Calculated properties

With r2SCAN, we obtain for C14 Ti2Ni3Si (10-12) (remark: on (10−12), nearest to Ni and Ti) a r2SCAN activation energy for dissociation of adsorbed H2O of 0.25 eV, a final-state energy for H2O dissociation onto adjacent sites (r2SCAN) of -2.59 eV and an energy of the H2O dissociation transition state with the r2SCAN functional of -0.772 eV.
Calculations on In4PbBi3 (213) (space group I4/mcm, #140) with r2SCAN (remark: on the In2Bi side of (213), O next to In and Pb, H to In) yield a r2SCAN activation energy for dissociation of adsorbed H2O of 1.14 eV, an energy barrier for dissociating gaseous H2O on the surface (r²SCAN) of 0.89 eV, a final-state energy for H2O dissociation onto adjacent sites (r2SCAN) of 0.40 eV and an energy of the H2O dissociation transition state with the r2SCAN functional of 0.889 eV.
With r2SCAN, we obtain for the (001) surface of HfZrIr (space group Pnma) (remark: on (001), O next to Zr, H to Ir and Zr) a r2SCAN activation energy for dissociation of adsorbed H2O of 0.18 eV and an energy of the H2O dissociation transition state with the r2SCAN functional of -0.88 eV.
With r2SCAN, we obtain for the (121) surface of Pr3Pd4Ge4 (space group Immm) (remark: on (121), O next to Pr, H to Ge and Pr) a r2SCAN activation energy for dissociation of adsorbed H2O of 0.55 eV and an energy of the H2O dissociation transition state with the r2SCAN functional of -0.303 eV.
With r2SCAN, we obtain for rhombohedral perovskite LaGaO3 (10-14) (remark: on (10−14), O next to Ga, H to Ga and O) a r2SCAN activation energy for dissociation of adsorbed H2O of 0.07 eV and an energy of the H2O dissociation transition state with the r2SCAN functional of -0.68 eV.
Calculations on Cu5Au4 (110) (space group I4/mmm, #139) with r2SCAN (remark: on (110), O next to Cu, H to Au) yield a r2SCAN activation energy for dissociation of adsorbed H2O of 1.44 eV, an energy barrier for dissociating gaseous H2O on the surface (r²SCAN) of 1.06 eV and an energy of the H2O dissociation transition state with the r2SCAN functional of 1.058 eV.
With r2SCAN, we obtain for Ti2WGa (110) (space group Fm-3m, #225) (remark: on (110), next to Ti) a r2SCAN activation energy for dissociation of adsorbed H2O of 0.44 eV and an energy of the H2O dissociation transition state with the r2SCAN functional of -0.464 eV.
With r2SCAN, we obtain for Ag2ZnSiTe4 (102) (space group I-42m, #121) (remark: on (102), O next to Si, H to Te) a r2SCAN activation energy for dissociation of adsorbed H2O of 0.32 eV, an energy of the H2O dissociation transition state with the r2SCAN functional of -0.53 eV and a final-state energy for H2O dissociation onto adjacent sites (r2SCAN) of -1.19 eV.
Calculations on the (110) surface of Ag2GaSe3 (space group Cc) with r2SCAN (remark: on the AgSe side of (110), next to Se) yield a r2SCAN activation energy for dissociation of adsorbed H2O of 1.29 eV, an energy barrier for dissociating gaseous H2O on the surface (r²SCAN) of 0.93 eV and an energy of the H2O dissociation transition state with the r2SCAN functional of 0.933 eV.
With r2SCAN, we obtain for Ti4C3N (100) (space group Pm-3m, #221) (remark: on the Ti2CN side of (100), O next to Ti, H to C and Ti) a r2SCAN activation energy for dissociation of adsorbed H2O of 0.42 eV and an energy of the H2O dissociation transition state with the r2SCAN functional of -0.156 eV.
Calculations on Ni3Pt7 (11-2) (space group C2/m, #12) with r2SCAN (remark: on (11−2), O next to Ni, H to Pt) yield a r2SCAN activation energy for dissociation of adsorbed H2O of 0.87 eV, an energy barrier for dissociating gaseous H2O on the surface (r²SCAN) of 0.20 eV and an energy of the H2O dissociation transition state with the r2SCAN functional of 0.196 eV.
With r2SCAN, we obtain for HfZr4N (100) (space group C2/c, #15) (remark: on (100), nearest to Zr) a r2SCAN activation energy for dissociation of adsorbed H2O of 0.08 eV and an energy of the H2O dissociation transition state with the r2SCAN functional of -1.152 eV.
With r2SCAN, we obtain for Hf2Ta2C3 (31-1) (space group C2/m, #12) (remark: on (31−1), nearest to Hf) a r2SCAN activation energy for dissociation of adsorbed H2O of 0.40 eV and an energy of the H2O dissociation transition state with the r2SCAN functional of -0.406 eV.
With r2SCAN, we obtain for the (011) surface of Y3Cu11 (space group Immm) (remark: on (011), O next to Y, H to Cu and Y) a r2SCAN activation energy for dissociation of adsorbed H2O of 0.41 eV, an energy of the H2O dissociation transition state with the r2SCAN functional of -0.49 eV and a final-state energy for H2O dissociation onto adjacent sites (r2SCAN) of -2.41 eV.
Calculations on Mn12Ge5 (01-12) (space group R32, #155) with r2SCAN (remark: on the first side of (01−12), next to Mn) yield a r2SCAN activation energy for dissociation of adsorbed H2O of 0.45 eV, a final-state energy for H2O dissociation onto adjacent sites (r2SCAN) of -2.16 eV and an energy of the H2O dissociation transition state with the r2SCAN functional of -0.248 eV.
Calculations on the (110) surface of Ni5Si2 (space group Cccm) with r2SCAN (remark: on (110), O next to Si, H to Ni) yield a r2SCAN activation energy for dissociation of adsorbed H2O of 1.13 eV, an energy barrier for dissociating gaseous H2O on the surface (r²SCAN) of 0.46 eV and an energy of the H2O dissociation transition state with the r2SCAN functional of 0.456 eV.
Calculations on the (10-13) surface of Hf2Ti3N4 (space group P-3m1) with r2SCAN (remark: on (10−13), next to Ti) yield a r2SCAN activation energy for dissociation of adsorbed H2O of 0.25 eV, a final-state energy for H2O dissociation onto adjacent sites (r2SCAN) of -3.97 eV and an energy of the H2O dissociation transition state with the r2SCAN functional of -0.527 eV.
Calculations on Cu6Au (10-17) (space group R-3m, #166) with r2SCAN (remark: on (10−17), next to Cu) yield a r2SCAN activation energy for dissociation of adsorbed H2O of 0.95 eV, an energy barrier for dissociating gaseous H2O on the surface (r²SCAN) of 0.53 eV, a final-state energy for H2O dissociation onto adjacent sites (r2SCAN) of -0.49 eV and an energy of the H2O dissociation transition state with the r2SCAN functional of 0.525 eV.